* Ta(HCl)(NH2)Cl* decomposition to Ta(NH2)Cl* and HCl* over the N-terminated (10-11) facet of epsilon-TaN: rev-vdW-DF2 (remark: a reactant or product has no intact minimum; further bonds break past the saddle) Ta-Cl bond length in the transition state (breaking bond) 3.20 angstrom, ν_imag of the transition state (magnitude, slab frozen) 23 1/cm, net Bader charge of the adsorbate at the transition state 0.42 e, zero-point energy contribution to the forward activation barrier -0.01 eV